DFT results

| Formula | System | Theory | Remark | Arrhenius activation energy for reaction from the adsorbed state (250 °C) [eV] | Base-10 logarithm of the unimolecular rate constant from the adsorbed state in s⁻¹ at 250 °C | log10 of the reverse rate constant in s⁻¹ at 250 °C | log10 of the reactive sticking coefficient at 250 °C |
|---|---|---|---|---|---|---|---|
| amorphous SiO2 with 4.1 OH per nm² | reaction O-H* + SiMe(NMe2)3 → O-SiMe(NMe2)2* + HNMe2 (SiMe(NMe2)3 = tris(dimethylamino)(methyl)silane), 1.45 nm² cell, gas at 10 Pa | transition-state theory on ωB97M-V//r²SCAN+rVV10 | r2SCAN+rVV10 missed its lab check on sticking probabilities; one patch of a glass that a learned potential made; the slab has a lower form | 0.77 | 4.7 | -1.3 | -4.9 |